Computed values

According to WC, ordered Cd0.5Zn0.5S (P-4m2) (under biaxial strain of +0.8% in the (110) plane) has a calculated smallest direct gap of 1.265 eV. Experimentally, Cu2HgGeS4 (high-temperature orthorhombic, Pmn21) at ambient pressure has a band gap of 1.6 eV. According to r2SCANh, wurtzite-stannite Cu2HgGeS4 (Pmn21) (external pressure of 4 GPa) has a calculated smallest direct gap of 1.234 eV. At the RS-DDH+SOC level, InGa3Al3As7 (R3m) shows a calculated smallest direct gap of 0.911 eV. According to HSE06, Al6C3N2 (R-3m) (under uniaxial strain of +1% in the [1-100] direction) has a calculated smallest direct gap of 1.189 eV. According to r2SCAN, Na2Zn3Cd5P2As4 (Fmm2) has a calculated smallest direct gap of 0.416 eV. According to GW (G0W0@r2SCAN), Al4Se4TeS (Pmm2) ((100)-plane biaxial strain: +3%, cell clamped out of plane) has a calculated smallest direct gap of 3.859 eV. According to HSE06+D3(BJ), Y2GeCl2 (R-3m) has a calculated smallest direct gap of 1.070 eV. At the GW (G0W0@HSE06) level, CaBi2ZrO6 (R3) shows a calculated smallest direct gap of 4.630 eV and a median energy of the optical transitions of 7.701 eV.